Calculated properties

Formula & Symmetry & System & Functional & Remark & Result \\
\hline
rhombohedral CrTiCN & R3m, no. 160 & under an applied pressure of 7.5 GPa & PBEsol+DMFT & - & maximum long-time d-shell magnetic moment in the paramagnetic phase 1.781 Bohr magnetons; max. instantaneous d moment 2.470 Bohr magnetons \\
tetragonal Li$_2$CuBiS$_4$ & I-42m, no. 121 & - & r²SCAN+SOC & doubtful: the cell and its end members may not have kept one structure & mixing energy relative to Cu$_3$BiS$_4$ and Li$_3$BiS$_4$ in the I-42m structure 11.92 meV atom⁻¹ \\
hexagonal LiMgSb & P6$_3$mc, no. 186 & - & PBEsol+D3(BJ)+SOC & - & theoretical electronic band gap 0.90 eV \\
orthorhombic HfZrTi$_2$N$_4$ & Pmm2, no. 25 & - & SevenNet-l3i5 (machine-learned potential) & without LO-TO splitting & maximum zone-center phonon frequency (no LO-TO splitting) 745 cm^-1 \\
triclinic In$_3$BiTa$_4$O$_{16}$ & P1, no. 1 & - & r²SCAN & - & density ρ 8.498 g/cm^3; avg. NN distance r$_{NN}$ 1.967 Å; unit cell dimension a 5.273 Å; length of lattice vector b 7.564 Å; unit-cell parameter c 7.643 Å; average distance from Bi to its 7 nearest neighbors 2.437 Å \\
rhombohedral K$_3$SbSe$_3$ & R3m, no. 160 & - & r²SCAN & - & lowest q = 0 optical phonon frequency ν$_{opt}$ (minus sign if imaginary) 61.42 cm^-1; one-third of the trace of the high-frequency dielectric tensor 4.178; long-wavelength refractive index n$_∞$ averaged over polarisation directions 2.044; Δn (n$_e$ − n$_o$) -0.250 \\
tetragonal Y$_2$NiZn & P4/mmm, no. 123 & - & LDA & - & V/N 19.4 Å3/atom \\
monoclinic NiC$_2$N$_2$SeS & Cm, no. 8 & - & r²SCAN+rVV10 & - & unit cell dimension a 10.51 Å; length of lattice vector b 3.689 Å; unit-cell parameter c 6.102 Å; density ρ 3.195 g/cm^3; avg. NN distance r$_{NN}$ 1.433 Å; conventional unit cell angle β 103.1 degrees \\
Mo3S3Se2Te & P3m1 & -0.8% uniaxial strain along [1-100] & GFN1-xTB (tight binding) & doubtful: it relaxed to a cell whose proportions differ from the given one's by over 8% & V/N 18.5 Å3/atom \\
cubic CuSn$_2$ & Fm-3m, no. 225 & - & PBEsol & - & ħω_p (directional average) 8.846 eV; (ρλ)_avg over directions 8.220 10⁻¹⁶ Ω m² \\
orthorhombic BeZnSeTe & Pmm2, no. 25 & uniaxial [001] strain of +2.4% & PBEsol & - & V/N 22.4 Å3/atom \\
orthorhombic Ga$_3$SeP$_2$ & Immm, no. 71 & - & PBEsol & without LO-TO splitting & maximum zone-center phonon frequency (no LO-TO splitting) 255 cm^-1 \\